DFT results

Within HSE06 hybrid DFT, CuS7SnY3 (space group P63) is found to have a volume per atom of 21.3 Å^3/atom.